reaction MoO2(acac)2* → MoO2(CH3C(O)CC(CH3)O)(acac)* + H* on Mo(110) precovered with 24.0 B per nm², 1.75 nm² cell, acac: acetylacetonate by harmonic transition-state theory on rev-vdW-DF2 (remark: this method missed its lab check on clean surfaces' barriers; a ligand has nearly left the adsorbed molecule; the barrier may be too high, as the path starts above the reactants' lowest state; the search may have missed a lower arrangement of the layer; may be too fast, as any rise to the separated fragments isn't counted) -> log10 of the forward rate coefficient in s⁻¹ at 200 °C -4.3, log10 of the forward rate coefficient in s⁻¹ at 300 °C -1.3, log10 of the forward rate coefficient in s⁻¹ at 400 °C 0.9
(0001)-oriented β-Si3N4 capped with Cl and NH at respective areal densities of 6.0 and 6.0 per nm², etch step (*N)2(*NH)SiCl + HF(g) + HF(g) → (*N)2SiClF + *NH2 + HF(g) (HF breaking the Si-N back bond (to *NH), with a second HF as the proton's relay), 1.50 nm² cell by transition-state theory on rev-vdW-DF2//r2SCAN+rVV10 (remark: r2SCAN+rVV10 missed its lab check on barriers; a higher saddle may lie on the way; the path runs on past a lower adduct; the products lie above the transition state) -> log base 10 of the per-second reaction rate constant of the adsorbed species at 25 °C -15.5, log base 10 of the per-second reaction rate constant of the adsorbed species at 250 °C -3.8, log base 10 of the per-second reaction rate constant of the adsorbed species at 600 °C 2.4
dissociation of adsorbed Ir(CH2CHCH2)(CO)3 into adsorbed Ir(CH2CCH2)(CO)3 and H on CH2CHCH2-precovered Ir(211) (2.2 CH2CHCH2 per nm²), 1.82 nm² cell by harmonic transition-state theory on optB88-vdW//rev-vdW-DF2 (remark: the same calculation in rev-vdW-DF2 missed its lab check on clean surfaces' barriers; it may split as it lands; may be too fast, as any rise to the separated fragments isn't counted) -> log10 of the forward rate coefficient in s⁻¹ at 200 °C 8.7, log10 of the forward rate coefficient in s⁻¹ at 300 °C 9.3, log10 of the forward rate coefficient in s⁻¹ at 400 °C 9.7
O loss from WOCl4* to give WCl4* and O* on the Si-terminated (112) facet of tetragonal-phase WSi2 already carrying 5.6 I adatoms per nm², 1.24 nm² cell by optB88-vdW//rev-vdW-DF2 (remark: the same calculation in rev-vdW-DF2 missed its lab check on clean surfaces' barriers; the surface itself rearranges; the layer rearranges into a higher form than its reference, and a lower one may exist; the layer has a lower arrangement that the search missed; the barrier may be too high, as the path starts above the reactants' lowest state; may include a further rebuilding of the surface) -> activation energy from the adsorbed reactant 1.14 eV
O_i near the a-Al2O3/a-InGa3Zn2O8 interface, 4.4 Å into the amorphous InGa3Zn2O8 from interface 1, bonded to 1 In + 2 O at charge +2, bonded to 1 Ga + 1 In + 1 Zn at charge -2, Fermi level at the VBM of amorphous InGa3Zn2O8, against O2 molecules by DFT-HSE06 (remark: one site in one model; not checked against measurements) -> defect formation energy in charge state 0 0.92 eV
W2C (P-31m), one O atom captured by the W monovacancy by DFT-r2SCAN (remark: not checked against measurements) -> log10 of the vacancy-to-host-atom ratio at which half of the oxygen is trapped at 100 °C -18.4, log10 of the vacancy-to-host-atom ratio at which half of the oxygen is trapped at 400 °C -10.3, log10 of the vacancy-to-host-atom ratio at which half of the oxygen is trapped at 800 °C -6.6
amorphous InGaZnO4 with a low mass density of 4.75 g cm⁻³, O atom (neighbours Zn at 1.98 Å (which has 4 O), In at 2.10 Å (4 O), Zn at 2.11 Å (4 O), In at 2.17 Å (5 O); 2.49 Å from the defect) at an O vacancy (charge +2; the missing O was bonded to 1 In, 1 Ga and 1 Zn; nearest metals Ga at 2.1 Å, In at 2.5 Å, Zn at 2.5 Å, In at 3.3 Å and Ga at 3.4 Å) by LAK with a full core hole on r2SCAN geometries (remark: such values missed their lab check; a learned potential made the glass) -> E_onset(with defect) − E_onset(without defect) for the same atom's O K-edge absorption 0.13 eV, O K-edge absorption centroid shift relative to the same atom without the defect -0.39 eV
monoclinic ZrO2 (P21/c), Cl_O–Al_Zr center, charge +1, spin 1/2, on the O site with 3 Zr at a mean 2.09 Å, about C1 symmetry, nucleus: O with 3 Zr at 2.17 to 2.24 Å, with the most spin by DFT-HSE06 (remark: this charge is never the stable one) -> net p-electron spin within the atom's projector augmented-wave sphere 0.654 electrons
atomic I adsorbed on Ru(0001) precovered with 1.3 cod per nm², 1.59 nm² cell, cod: 1,5-cyclooctadiene by r2SCAN+rVV10//rev-vdW-DF2 (remark: the same calculation in rev-vdW-DF2 missed its lab check on clean surfaces; the clean surface's cell may differ in width) -> weakening of adsorption relative to the clean surface (positive if weaker) 0.07 eV
bare Al(111) surface, C atom (in C12H10Co2O6; bonded to 3 H and C; one of 3 alike) of reacted dicobalt hexacarbonyl tert-butylacetylene (rearranged), coverage 0.91 per nm² by r2SCAN+rVV10 (remark: other products may be lower) -> bonded C–H distance 1.09 Å, C–C bond length 1.54 Å, height relative to the topmost heavy atom of the surface before adsorption 6.1 Å
TS2, oxidation of Ge-Sn by H2O2 in water, cluster GeF3-SnH3 (model of GeSn), 3 further explicit waters, etchant at 1 mol/L, multistep oxidation; at this point: Sn-O forms, Ge-Sn breaks and Ge-O breaks by B3LYP-D4/C-PCM -> germanium–tin separation along the bond to the leaving group 3.033 Å, imaginary frequency magnitude 143 cm⁻¹
α-Ga2O3 (R-3c) doped with W on 6.25% of the Ga sites (2.6×10²¹ cm⁻³), periodic array of neutral dopants, at the undoped r2SCAN lattice, no spin-orbit coupling by HSE06 on r2SCAN geometries (remark: not checked against measurements; other states lie between the host-like edges) -> calculated doping-induced band gap change between the host-like band edges 0.261 eV, energy separation of filled and empty bands in the doped crystal at the calculated k-points 0.994 eV
CH2CN adsorbed on the mixed aluminum/cobalt-terminated (110) face of CoAl already carrying 14.3 aluminum adatoms per square nanometer, 0.91 nm² cell by optB88-vdW//rev-vdW-DF2 (remark: the same calculation in rev-vdW-DF2 missed its lab check on clean surfaces) -> E_f [CH4(g)/NH3(g)/H2(g) reference] 1.93 eV, weakening of adsorption relative to the clean surface (positive if weaker) -0.39 eV
TaSi2 (P6222), Sn_Si defect, rich limits set by the pure elements or spontaneous vacancies, ignoring other compounds by DFT-r2SCAN (remark: not checked against measurements) -> solution energy of Sn under Ta-rich conditions, relative to bulk Sn 1.03 eV, solution energy of Sn under Si-rich conditions, relative to bulk Sn 1.72 eV
aqueous-phase hydrolysis of the Cd-S linkage by water in the Cd(OH)(H2O)2-SH cluster representing CdS, 3 further explicit waters, in pure water, hydrolysis by ωB97M-V/C-PCM//B3LYP-D4 (remark: this method missed its lab check; includes the metal's uptake of water; the metal may hold too few waters) -> Gibbs free energy of association of the separated reactants into the reactant complex at 25 °C -20.0 kJ mol⁻¹, Gibbs energy of the activated complex for cadmium–sulfur bond rupture minus that of the isolated reactants at 25 °C 46.5 kJ mol⁻¹, G(product complex) − G(separated reactants) at 25 °C 46.5 kJ mol⁻¹
Pd2Si (P-62m), Al dissolved, rich limits set by the pure elements or spontaneous vacancies, ignoring other compounds by RPBE on r2SCAN geometries (remark: not checked against measurements; this route is in doubt) -> activation energy for interstitial diffusion at equilibrium under Pd-rich conditions, referenced to the most stable site 4.80 eV, activation energy for interstitial diffusion at equilibrium under Si-rich conditions, referenced to the most stable site 3.08 eV
α-cristobalite SiO2(101) with single silanols (one OH per surface Si) at 4.9 per nm², reaction O-SiMe2(NMe2)* + O3 → O-SiMe(NMe2)(OOOMe)* (oxidant's insertion; following O-H* + SiMe2(NMe2)2 → O-SiMe2(NMe2)* + HNMe2; the grafted Si is bonded to one O of the surface), 1.63 nm² cell by rev-vdW-DF2//r2SCAN+rVV10 (remark: not checked against measurements) -> adsorption energy prior to reaction, negative for binding -0.22 eV, reaction energy relative to the separated reactants -2.67 eV
attack of aqueous F⁻, accompanied by NH4⁺, on SiGe (modeled by the GeH3-SiH3 cluster) with rupture of the Ge–Si bond, 3 further explicit waters, etchant at 1 mol/L, its parts already together, direct path with no adduct by PBE0-D3(BJ)/SMD//B3LYP-D4 (remark: this method missed its lab check; no saddle was found, so a constrained structure stands in for it) -> free energy ΔG at 25 °C of the first activated complex, in which Ge-F forms as Ge-Si breaks, taking the separated reactants as zero 164.2 kJ mol⁻¹, Gibbs free energy of TS2 (Ge–O bond formation) relative to the separated reactants at 25 °C 167.7 kJ mol⁻¹
amorphous HfO2 with 6.7 F per nm², surface Hf atom (bonded to 5 O and F, and to Cl of the adsorbate; 3.2 Å below the adsorbate-free surface's top heavy atom) beside reacted HCl (split into Cl (on Hf) and H (on O)), coverage 0.84 per nm² by r2SCAN ΔSCF on r2SCAN+rVV10 geometries (remark: its lab check passed, but had no case like this; one small patch, and a learned potential made the glass; the surface is metastable, as it has a lower form; other products may be lower; less sure for a transition metal in a compound) -> binding energy offset of the hafnium 4f7/2 photoemission peak from the substrate's own peak 0.51 eV, initial-state Hf 4f7/2 chemical shift referenced to the substrate signal 0.44 eV, ΔBE_final(Hf 4f7/2) vs. substrate peak 0.07 eV
rock-salt AlN doped with 16.7 at.% Fe (cation basis), stress-free, one quasi-random Al40Fe8N48 cell by r2SCAN+rVV10 (remark: this method missed its lab check; an electronic state is unsure; a structure wasn't relaxed in its final electronic state; a structure has almost no gap, so the k-mesh may be too coarse) -> energy relative to the wurtzite phase 291.6 meV per formula unit
amorphous In-Zn mixed oxide with a molar In-to-Zn ratio of 2:1, O atom (neighbours In at 2.18 Å (which has 6 O), In at 2.18 Å (5 O), In at 2.19 Å (6 O), In at 2.30 Å (6 O)), defect-free, quenched sample 1, 1 eV broadening, energy scale calibrated to ZnO's measured peak by r2SCAN with half a core hole (remark: not checked against measurements; a learned potential made the glass) -> cross section at the 1st of 3 maxima in the O K-edge NEXAFS spectrum 1.63 Mb, absolute height of the 2nd of 3 peaks in the oxygen K-edge absorption spectrum 0.81 Mb, σ_abs at the 3rd of 3 O K-edge peaks 0.47 Mb
the reaction Ni(CH2CHCH2)(Cp)* → Ni(CH2CHCH)(Cp)* + H* on Ni/Si-terminated NiSi(111) precovered with 2.6 H per nm², 1.16 nm² cell by rev-vdW-DF2 (remark: the surface itself rearranges; the layer rearranges into a higher form than its reference, and a lower one may exist) -> r(C···H) of the scissile bond in the transition structure 1.64 Å, TS imaginary mode frequency with a frozen slab (absolute value) 843 cm⁻¹, q_ads(TS), net Bader charge -0.90 e, ΔZPE‡ (forward) -0.16 eV
rock salt ZnO with Se on 2.08% of the anion sites, stress-free, Zn48O47Se cell by DFT (LDA) (remark: not checked against measurements) -> cell parameter a 4.239 Å
beta-Ga2O3, Zn_Ga–Zn_Ga center, in its lowest form at each charge by DFT-HSE06 (remark: the pair may not be bound; its two charges lie on unlike sites or axes; not checked against measurements) -> charge-state transition level (-2/-1) referenced to the VBM 1.71 eV, ∂(ε(-1/-2) − E_VBM)/∂P -3 meV/GPa, d[EC − ε(-1/-2)]/dP 49 meV/GPa
gas-phase dissociative ionization e⁻ + Mg(SiMe3)2 → Mg(SiMe3) + SiMe3⁺ + 2 e⁻ by ωB97M-V//ωB97X-D3(BJ) (remark: not checked against measurements) -> thermochemical threshold at 0 K 8.42 eV
zinc-blende ZnS (F-43m), H_i–Ag_Zn center, charge 0, atom: S with 3 Zn at 2.29 to 2.31 Å and 1 Ag at 2.42 Å, 2.4 Å from the defect by PBEsol ΔSCF on r2SCAN geometries (remark: such values missed their lab check, which had only other elements) -> S 2p XPS chemical shift relative to the defect-free host -0.29 eV
dissociation of adsorbed CH3CH2OH into adsorbed CH3CH2O and H on PF3-precovered Rh(111) (3.0 PF3 per nm²), 1.01 nm² cell by r2SCAN+rVV10//rev-vdW-DF2 (remark: the same calculation in rev-vdW-DF2 missed its lab check on clean surfaces' barriers; the slab's lower magnetic state isn't used) -> activation energy from the adsorbed reactant 0.91 eV, transition-state energy relative to the separately adsorbed products 1.19 eV, coverage-induced shift of the transition-state energy from its clean-surface value, both relative to the gas phase -0.06 eV
pristine Cu(100), band of the antisymmetric deformation of CH3 bonded to N (3 modes per cell) at the reacting site after the step SiMe3(NMe2) → SiMe3* + NMe2*, 1.0 nm² cell by r2SCAN+rVV10 (remark: not checked against measurements; the product may have lower forms) -> infrared intensity I⊥ (per cell, field perpendicular to the surface plane) 2.8 km/mol
orthorhombic Hf0.5Zr0.5O2 between TiN(111) electrodes, Ti atom (bonded to 2 O at 1.97 to 2.21 Å, 3 N at 1.99 to 2.10 Å and 1 F at 2.22 Å; bonded to the added F; in the electrode's outer plane that the polarization points towards) at interstitial F (1.1 Å outside the electrode's outer plane that the polarization points towards) in a stack by PBEsol ΔSCF on r2SCAN geometries (remark: atoms' shifts narrowly missed their lab check; one small model of the interface; the stack's own moments are left out) -> Ti 2p core-level shift relative to the same atom in the defect-free structure 0.12 eV, initial-state part of the defect-induced Ti 2p BE shift (same atom, with vs. without the defect) 0.17 eV, ΔEB^final(Ti 2p), screening term only, vs. the same atom without the defect -0.05 eV
Ge dangling-bond defect (three Si nearest neighbors) near the interface of SiO2 with (001)-oriented relaxed Si0.75Ge0.25, 0.5 Å into the Si0.75Ge0.25 from interface 2, total charge 0, reaction: Ge-H → bare Ge + H in a nearby bond by r2SCAN + harmonic transition-state theory (remark: one path at one site in one model; more than one step, with one saddle converged; only H's modes are counted; no tunnelling; the same calculation in HSE06 missed its lab check) -> hydrogen/deuterium rate ratio of the forward reaction at 125 °C 1.9, hydrogen/deuterium rate ratio of the forward reaction at 400 °C 1.6
wurtzite AlN, V_Al–Zr_Al center, charge -1, spin 1/2, about C1 symmetry, nucleus: N with 4 Al at 1.89 to 1.90 Å, 2.89 Å from the atom with the most spin, the higher in isotropic coupling's size of 2 such by DFT-HSE06 -> smallest-magnitude principal value of the ¹⁴N hyperfine tensor 2.34 MHz, ¹⁴N principal hyperfine coupling constant (middle by magnitude) 2.34 MHz, ¹⁴N hyperfine A-tensor eigenvalue with the largest absolute value 8.43 MHz, core polarisation term of the ¹⁴N isotropic HFCC -1.83 MHz
amorphous HfSiO4, reaction Si-O + NH3 → Si-NH2 + H-O of one molecule with one Si-O bond, at one 1.62 Å bond picked as typical, with the attacked Si bonded to 4 O, and the leaving O to 2 Si at an angle of 138° to the bond by r2SCAN+rVV10 (remark: this method missed its lab check on reaction energies; a learned potential made the glass; other bonds change too; the search is unsure in glasses with a metal) -> energy change on reaction, starting from the free gas and the gas-free glass (negative when favoured) 0.62 eV